Computed values

[PBE] tetragonal Si3CGe2 [I-4m2], B substituting for C (B_{C}), sublattice concentration 1/5: DOS near EF (about ±0.4 eV) = 0.152 states/eV per atom